According to r2SCAN on HSE06 geometries, a silver substitutional in diamond cubic Si (charge 0, spin 1/2, about Cs symmetry, nucleus: Si with 4 Si at 2.35 to 2.36 Å, 3.78 Å from the atom with the most spin, mean of 4 alike) (remark: not the lowest state that a search found; not HSE06's ground state; may be spin-contaminated; sensitive to the k-mesh) has a net spin on the atom (in its Voronoi cell) of 0.033 electrons.